Simulation summary

| Crystal | System | Functional | Remark | Result |
|---|---|---|---|---|
| amorphous In-Ga-Zn oxide (In:Ga:Zn = 4:2:3) | O atom (bonded to 2 In and 2 Zn at 1.92 to 2.53 Å), defect-free, quenched sample 4 | HSE06 on r²SCAN geometries | such values missed their lab check; a learned potential made the glass | ¹⁷O quadrupolar coupling constant C_Q 3.58 MHz |
| amorphous mixed oxide of indium, gallium and zinc in the atomic proportions 4:1:1 | O atom (bonded to 4 In; to 3 In without the defect; 3.63 Å from the defect) at interstitial H (charge -1; as a hydroxyl; nearest metals In at 2.4 Å, Zn at 2.6 Å, In at 2.8 Å, In at 2.8 Å and In at 3.1 Å) | r2SCAN meta-GGA | such values missed their lab check; a learned potential made the glass; metals trap two of the electrons, and in HSE06 such forms are almost never as stable as charge +1; includes a lasting rearrangement of the glass | ¹⁷O quadrupolar coupling constant C_Q 1.65 MHz; EFG asymmetry parameter η 0.77 |
| amorphous InGaZnO4 (cooled at 3 K/ps) | O atom (bonded to 1 In, 1 Ga and 1 Zn; 3.06 Å from the defect) at an O vacancy (charge +2; the missing O was bonded to 3 In; nearest metals In at 2.2 Å, In at 2.3 Å, In at 2.4 Å, Zn at 2.8 Å and Ga at 3.4 Å) | HSE06 on r²SCAN geometries | such values missed their lab check; a learned potential made the glass; includes a lasting rearrangement of the glass | ¹⁷O quadrupolar coupling constant C_Q 4.11 MHz |
| amorphous In-Ga oxide (In:Ga = 1:1) | O atom (bonded to 2 In and 1 Ga; 3.95 Å from the defect) at an O vacancy holding one H (charge +1; as H on metal; the missing O was bonded to 2 In and 1 Ga; nearest metals In at 1.8 Å, In at 2.0 Å, Ga at 2.8 Å, In at 3.6 Å and Ga at 3.7 Å) | HSE06 on r²SCAN geometries | such values missed their lab check; a learned potential made the glass; includes a lasting rearrangement of the glass | ¹⁷O quadrupolar coupling constant C_Q 6.03 MHz |
| amorphous mixed oxide of indium, gallium and zinc in the atomic proportions 1:1:2 | O atom (bonded to 1 Ga and 2 Zn; 2.99 Å from the defect) at an O vacancy holding one H (charge +1; as H on metal; the missing O was bonded to 1 Ga and 2 Zn; nearest metals Ga at 1.8 Å, Zn at 2.0 Å, Zn at 2.5 Å, Zn at 3.5 Å and Zn at 3.7 Å) | LAK on r²SCAN geometries | such values missed their lab check; a learned potential made the glass | ¹⁷O quadrupolar coupling constant C_Q 4.57 MHz |
| amorphous mixed oxide of indium, gallium and zinc in the atomic proportions 1:3:2 | O atom (bonded to 2 Ga and 1 Zn; 2.95 Å from the defect) at an O vacancy holding two H (charge 0; as two H on metals; the missing O was bonded to 2 Ga and 1 Zn; nearest metals Ga at 1.9 Å, Ga at 2.0 Å, Zn at 2.2 Å, Ga at 3.1 Å and Ga at 3.2 Å) | HSE06 on r²SCAN geometries | such values missed their lab check; a learned potential made the glass | ¹⁷O quadrupolar coupling constant C_Q 5.10 MHz |
| amorphous mixed oxide of indium, gallium and zinc in the atomic proportions 10:1:1 | O atom (bonded to 4 In; 2.92 Å from the defect) (the higher in coupling of 2 such) at an O vacancy holding two H (charge +2; as one H on metal and a hydroxyl; the missing O was bonded to 4 In; nearest metals In at 2.1 Å, In at 2.2 Å, In at 2.3 Å, In at 2.3 Å and In at 3.4 Å) | LAK on r²SCAN geometries | such values missed their lab check; a learned potential made the glass | ¹⁷O quadrupolar coupling constant C_Q 1.82 MHz |
| amorphous Ga-Zn oxide (Ga:Zn = 1:5) | O atom (bonded to 1 Ga and 3 Zn; 3.13 Å from the defect) at interstitial H (charge -1; as a hydroxyl; nearest metals Zn at 2.5 Å, Zn at 2.5 Å, Zn at 2.6 Å, Zn at 2.6 Å and Zn at 3.1 Å) | LAK on r²SCAN geometries | such values missed their lab check; a learned potential made the glass; metals trap two of the electrons, and in HSE06 such forms are almost never as stable as charge +1; includes a lasting rearrangement of the glass | ¹⁷O quadrupolar coupling constant C_Q -2.52 MHz |